Computed values

We ran harmonic transition-state theory on r2SCAN+rVV10//rev-vdW-DF2 on the reaction MoO2(acac)2* → MoO(acac)2* + O* on Mo(321) precovered with 5.4 CH3 per nm² (1.67 nm² cell, acac: acetylacetonate) (remark: the same calculation in rev-vdW-DF2 missed its lab check on clean surfaces' barriers; the barrier may be far too high, as the path may not begin at the reactant's lowest pose; the layer rearranges into a higher form than its reference, and a lower one may exist; the search may have missed a lower arrangement of the layer; may be too fast, as any rise to the separated fragments isn't counted) and found that its log10 of the probability of reaction per impinging gas molecule at 300 °C, provided the layer does not block it is 0.0.
We ran harmonic transition-state theory on r2SCAN+rVV10//rev-vdW-DF2 on the SiH4* → SiH3* + H* step on a CoSi(100) slab with Co/Si termination and 0.6 iPr-dad per nm² already adsorbed (1.56 nm² cell, iPr-dad: 1,4-diisopropyl-1,4-diazabutadiene) (remark: the same calculation in rev-vdW-DF2 missed its lab check on clean surfaces' barriers; the saddle has no imaginary mode on a rigid slab; the energy of spin polarization is rev-vdW-DF2's; the saddle is mainly another motion than the bond's breaking; the slab's lower magnetic state isn't used) and found that its log10 of the probability of reaction per impinging gas molecule at 300 °C, provided the layer does not block it is 0.0.
We ran harmonic transition-state theory on rev-vdW-DF2 on the reaction Rh(CH2CHCHCH2)(Cp)* → Rh(CH2CHCHCH2)* + (Cp)* on Rh(111) precovered with 10.2 O per nm² (1.57 nm² surface supercell) (remark: this method missed its lab check on clean surfaces' barriers; the saddle has no imaginary mode on a rigid slab; may be too fast, as any rise to the separated fragments isn't counted) and found that its log10 of the probability of reaction per impinging gas molecule at 300 °C, provided the layer does not block it is 0.0.
When the reaction Ru(hfac)2(CO)2* → Ru(hfac)2(CO)* + CO* on Ru(0001) precovered with 15.7 Zn per nm² (1.59 nm² cell, hfac: hexafluoroacetylacetonate) is calculated with harmonic transition-state theory on RPBE//rev-vdW-DF2 (remark: may be too fast, as any rise to the separated fragments isn't counted), the base-10 logarithm of the reactive sticking coefficient at 300 °C is -33.0.
When the splitting of surface-bound WO2Cl2 into adsorbed WO2Cl and one chlorine adatom on the silicon-terminated (112) face of tetragonal WSi2 precovered with 12.9 oxygen atoms per square nanometer (1.24 nm² surface supercell) is calculated with harmonic transition-state theory on RPBE//rev-vdW-DF2 (remark: the surface itself rearranges; may include a further rebuilding of the surface; any barrier to entering the layer is left out), the log10 of the probability of reaction per impinging gas molecule at 300 °C, provided the layer does not block it is -18.4.
When the reaction Ni(dmap)2* → Ni(CH3N(CH3)CHCH(CH3)O)(dmap)* + H* on Ni/Si-terminated NiSi(111) precovered with 2.6 N(CH3)2 per nm² (1.54 nm² cell, dmap: 1-dimethylamino-2-propoxide) is calculated with harmonic transition-state theory on r2SCAN+rVV10//rev-vdW-DF2 (remark: the same calculation in rev-vdW-DF2 missed its lab check on clean surfaces' barriers; the layer rearranges into a higher form than its reference, and a lower one may exist; any barrier to entering the layer is left out; may be too fast, as any rise to the separated fragments isn't counted), the log10 of the probability of reaction per impinging gas molecule at 300 °C, provided the layer does not block it is 0.0.
When the reaction HCOOH* → HCO* + OH* on Ir(111) precovered with 1.9 hfac per nm² (1.61 nm² cell, hfac: hexafluoroacetylacetonate) is calculated with harmonic transition-state theory on RPBE//rev-vdW-DF2 (remark: any barrier to entering the layer is left out), the log10 of the probability of reaction per impinging gas molecule at 300 °C, provided the layer does not block it is -16.5.
We ran harmonic transition-state theory on r2SCAN+rVV10//rev-vdW-DF2 on the reaction SiH3Cl* → SiH2Cl* + H* on Ni-terminated δ-Ni2Si(100) (axes b < a < c) precovered with 2.9 PF3 per nm² (1.05 nm² surface supercell) (remark: the same calculation in rev-vdW-DF2 missed its lab check on clean surfaces' barriers) and found that its log10 of the probability of reaction per impinging gas molecule at 300 °C, provided the layer does not block it is 0.0.
When the reaction Al(C2H5)3* → Al(C2H5)2* + C2H5* on Al/Co-terminated CoAl(110) precovered with 4.4 C2H5 per nm² (0.91 nm² cell) is calculated with harmonic transition-state theory on optB88-vdW//rev-vdW-DF2 (remark: the same calculation in rev-vdW-DF2 missed its lab check on clean surfaces' barriers; the layer rearranges into a higher form than its reference, and a lower one may exist; getting through the layer probably has a higher barrier; may be too fast, as any rise to the separated fragments isn't counted), the log10 of the probability of reaction per impinging gas molecule at 300 °C, provided the layer does not block it is -5.3.
When the reaction CuCl* → Cu* + Cl* on Al-terminated θ-CuAl2(001) precovered with 6.2 C2H5 per nm² (1.46 nm² surface supercell) is calculated with harmonic transition-state theory on r2SCAN+rVV10//rev-vdW-DF2 (remark: the same calculation in rev-vdW-DF2 missed its lab check on clean surfaces' barriers; the layer has a lower arrangement that the search missed; the surface itself rearranges; any barrier to entering the layer is left out), the log10 of the probability of reaction per impinging gas molecule at 300 °C, provided the layer does not block it is 0.0.
When the surface reaction Si3H8(ad) → SiH3SiHSiH3(ad) + H(ad) on the Si termination of C54-TiSi2(111) in the presence of 15.4 preadsorbed F atoms per nm² (1.36 nm² surface supercell) is calculated with harmonic transition-state theory on RPBE//rev-vdW-DF2 (remark: the layer has a lower arrangement that the search missed; the surface itself rearranges; counts from the reactant's rearranged layer; the top may be too high, as its layer is in a higher form than the reactant's; may include a further rebuilding of the surface), the log10 of the probability of reaction per impinging gas molecule at 300 °C, provided the layer does not block it is -31.5.
When RuCl2(CO)3* → RuCl(CO)3* + Cl* over Al-terminated RuAl(100) in the presence of 1.9 CH3CH(CH2)CH3 per nm² (1.07 nm² surface supercell) is calculated with harmonic transition-state theory on RPBE//rev-vdW-DF2 (remark: no saddle was found on the path; may be too fast, as any rise to the separated fragments isn't counted), the log10 of the probability of reaction per impinging gas molecule at 300 °C, provided the layer does not block it is 0.0.
We ran harmonic transition-state theory on rev-vdW-DF2 on the reaction AlH3(N(CH3)3)* → AlH2(N(CH3)3)* + H* on Al/Sc-terminated Al3Sc(111) precovered with 2.5 Me-amd per nm² (2.03 nm² cell, Me-amd: N,N'-dimethylacetamidinate) (remark: this method missed its lab check on clean surfaces' barriers; the layer rearranges into a higher form than its reference, and a lower one may exist; may be too fast, as any rise to the separated fragments isn't counted) and found that its log10 of the probability of reaction per impinging gas molecule at 300 °C, provided the layer does not block it is 0.0.
When the surface reaction AlH(CH3)2(a) → AlH(CH3)(a) + CH3(a) on Al-terminated Al3Ti(110) with Cl preadsorbed at 10.0 atoms nm⁻² (1.4 nm² surface supercell) is calculated with harmonic transition-state theory on r2SCAN+rVV10//rev-vdW-DF2 (remark: the same calculation in rev-vdW-DF2 missed its lab check on clean surfaces' barriers; the layer has a lower arrangement that the search missed; the surface itself rearranges; may include a further rebuilding of the surface; any barrier to entering the layer is left out; only an estimate, as no saddle converged), the log10 of the probability of reaction per impinging gas molecule at 300 °C, provided the layer does not block it is -4.8.
We ran harmonic transition-state theory on RPBE//rev-vdW-DF2 on dissociation of adsorbed SiHCl3 into adsorbed SiCl3 and adsorbed H on Si-terminated MnP-type RhSi(011) (axes b < a < c) precovered with 12.6 Si atoms/nm² (1.58 nm² surface supercell) (remark: the search may have missed a lower arrangement of the layer; may be too fast, as any rise to the separated fragments isn't counted) and found that its base-10 logarithm of the reactive sticking coefficient at 300 °C is -10.3.
When NiCl2(ad) → NiCl(ad) + Cl(ad) on Al/Ni-terminated NiAl(110) precovered with CH3CH(CH2)CH3 at 3.2 × 10¹⁴ cm⁻² (0.94 nm² surface supercell) is calculated with harmonic transition-state theory on RPBE//rev-vdW-DF2 (remark: any barrier to entering the layer is left out), the log10 of the probability of reaction per impinging gas molecule at 300 °C, provided the layer does not block it is 0.0.